Simulation summary

| formula | symmetry | method | remark | energy of mixing from NaLa2TaO6 and NaLa2TaS6 in the P21/c structure [meV/atom] |
|---|---|---|---|---|
| NaLa₂TaSO₅ | Pc | BEEF-vdW | doubtful: it includes the strain energy of another functional's geometry | 25.31 |